{"compound": "Au2SnSb", "space_group": "Pmmn", "method": "r²SCAN", "G [GPa]": 19, "Young's modulus E [GPa]": 53}
{"compound": "monoclinic intermetallic Na2ZnPbSn4", "space_group": "Cc, monoclinic", "method": "r²SCAN", "Young's modulus E [GPa]": 49}
{"compound": "orthorhombic nickel gallium aluminum oxide NiGaAlO4", "space_group": "Imma, orthorhombic", "method": "Slack's formula on r2SCAN+U+rVV10's elastic constants", "κL (Slack, 300 K) [W/(m K)]": 12.4}
{"compound": "orthorhombic lithium yttrium tin telluride LiYSnTe3", "space_group": "Imm2, orthorhombic", "system": "temperature: 600, bands: hse06, carriers: holes, doping: 19", "method": "strained cells' stresses (r2SCAN+rVV10)", "longitudinal modulus M passed to AMSET [GPa]": 71}
{"compound": "monoclinic niobium vanadium oxide Nb6V3O11", "space_group": "C2, monoclinic", "method": "r2SCAN+U", "D_calc [g/cm³]": 6.26, "formation energy ΔEcp relative to the most competing phases [meV/atom]": 17}
{"compound": "cubic intermetallic TiAuAl", "space_group": "F-43m, cubic", "method": "r²SCAN", "D_calc [g/cm³]": 8.08, "cohesive energy [eV atom⁻¹]": 4.41}
{"compound": "TaWNi2B2", "space_group": "Pmn21", "method": "r²SCAN", "K0 [GPa]": 313}
{"compound": "monoclinic barium scandium protactinium oxide Ba2ScPaO6", "space_group": "C2/m, monoclinic", "method": "LDA", "mean atomic volume [A^3/atom]": 14.9}
{"compound": "monoclinic vanadium molybdenum oxide V2Mo3O14", "space_group": "P2/c, monoclinic", "method": "r2SCAN+U", "G [GPa]": 34, "Young's modulus E [GPa]": 86}
{"compound": "monoclinic osmium gallium arsenide OsGaAs", "space_group": "C2/m, monoclinic", "method": "r2SCAN+rVV10", "net spin moment [μ_B/atom]": 0.00}
{"compound": "Hg", "space_group": "Im-3m", "system": "(321) surface", "method": "r²SCAN", "γ_surf [J m-2]": 0.24}
{"compound": "Ca4MnGe", "space_group": "P4/nmm", "method": "r2SCAN, from the optical spectrum", "Drude plasma energy ħω_p [eV]": 1.71}